Simulation summary

| formula | symmetry | case | theory | remark | result | measured |
|---|---|---|---|---|---|---|
| ZnO | - | +2.4% biaxial strain in the (10-10) plane | HSE06 hybrid DFT | - | calculated direct band gap 2.329 eV; harmonic average of the effective mass of holes over crystal directions 0.747 m_0; strain energy per atom 8.316 meV atom⁻¹; mean biaxial stress (tension positive) 4.786 GPa | unstrained ZnO (wurtzite, P63mc): band gap 3.2 eV, hole mass 0.59 m_e (single value) |
| GeH4 | Pmma | - | rev-vdW-DF2 | - | atomic volume 13.5 A^3/atom | - |
| Ti3Ru | Fm-3m | at 5 GPa | PBEsol+DMFT | - | calculated bandgap 0.00 eV | - |
| LaTaN2O | Fmmm | +3% uniaxial strain along [100] | r2SCAN meta-GGA | - | conduction-band effective mass 0.38 m_0 | - |
| GeSi6C | Amm2 | - | HSE06 hybrid DFT | - | mean density of states in a window of roughly ±0.2 eV centred on EF 0.028 states/eV per atom | - |
| Zr2TeSe | P2_1/m | - | r2SCAN meta-GGA | - | atomic volume 22.5 A^3/atom | - |
| BaRuN3 | Pmc2_1 | - | OFR2 | - | calculated bandgap 0.00 eV | - |
| Ru2CuAl6 | C2/c | - | HSE06 hybrid DFT | - | calculated bandgap 0.00 eV | - |
| Li3AuCl4 | R3m | - | WC | doubtful | harmonic average of the effective mass of holes over crystal directions 3.415 m_0 | - |
| In2ScAl5N8 | Cm | - | evGW0@r²SCAN | - | calculated direct band gap 3.557 eV | - |
| Ti2Au2AlIn | P-4m2 | - | r²SCAN+rVV10 | - | enthalpy of formation -0.44 eV per atom | - |
| C16H4F6P2Se2 | P-1 | at 3 GPa | r²SCAN+D3(BJ) | doubtful: the cell isn't fully relaxed | harmonic average of the effective mass of holes over crystal directions 1.659 m_0 | - |
| Rb2KI3Br6 | C2/m | - | mBEEF | doubtful | harmonic average of the effective mass of holes over crystal directions 1.604 m_0 | - |
| Ti3Co2PdSi3 | Amm2 | - | r2SCAN meta-GGA | - | density ρ 6.225 g/cm^3; mean nearest-neighbour (NN) spacing 2.403 angstrom; unit-cell parameter a 3.728 angstrom; unit-cell parameter b 10.38 angstrom; unit cell dimension c 6.234 angstrom; average of the 12 shortest interatomic distances from the Pd site 2.709 angstrom | - |
| Ni5Co2Cu4 | Cm | - | MACE-MPA-0 (machine-learned potential) | - | enthalpy of formation 0.06 eV per atom | - |
| Te3MoO12 | Pmmm | - | MACE-MPA-0 (machine-learned potential) | - | wavenumber of the lowest-lying optical phonon at the Brillouin zone centre (negative if imaginary) -213.1 cm^-1 | - |
| Mg6CdAl | P4/mmm | - | r2SCAN meta-GGA | - | enthalpy of formation -0.03 eV per atom | - |
| EuMgSb | I4/mmm | - | WC | - | calculated bandgap 0.00 eV | - |
| C6F15P | R-3 | at 6 GPa | r²SCANh | - | calculated direct band gap 5.881 eV | - |
| HfCl2 | Fmm2 | on the lattice of TiCl2 | r²SCANh+SOC | - | calculated bandgap 1.22 eV | - |
| ZnAs2Te | R3m | - | PBEsol+D3 | - | atomic volume 23.8 A^3/atom | - |
| Na3LaCl6 | R3 | - | HSE06 hybrid DFT | - | calculated direct band gap 6.786 eV | - |
| Hf2SnV2Se10 | P-3m1 | - | DFT-LDA | - | mean density of states in a window of roughly ±0.4 eV centred on EF 0.461 states/eV per atom; spin polarisation of the electronic states near the Fermi level 58.41 %; max. atomic spin moment ms 1.203 Bohr magnetons | - |
| ScAgCuAl | F-43m | - | PET-OMat-S (machine-learned potential) | - | atomic volume 16.5 A^3/atom | - |
| Rb3Cs3Cd6AsP5 | P31m | - | r2SCAN meta-GGA | - | atomic volume 31.8 A^3/atom | - |
| GeTiO3 | P4mm | - | PET-OMAD-S (machine-learned potential) | - | atomic volume 12.5 A^3/atom | - |
| InAlO3 | R3c | -1.5% biaxial strain in the (0001) plane, other dimensions held | HSE06 hybrid DFT | - | calculated bandgap 4.32 eV | - |
| C6H12N2O4Sn | C2/c | - | HISS+SOC | doubtful | harmonic average of the effective mass of holes over crystal directions 6.256 m_0 | - |
| Ni7Ir | P4/mmm | - | r2SCAN meta-GGA | - | net magnetization 0.72 μ_B/atom | - |
| ReNi4 | I4/m | - | LDA+SOC | - | mean density of states in a window of roughly ±0.2 eV centred on EF 0.712 states/eV per atom | - |
| Ba3NiN2O | P4/mmm | - | DFT-LDA | - | net magnetization 0.19 μ_B/atom | - |
| Sr2Co2CuO5 | Amm2 | - | HSE06 hybrid DFT | doubtful: the cells may be in different spin or electronic states, so their differences needn't come from the stated change | net magnetization 0.58 μ_B/atom | - |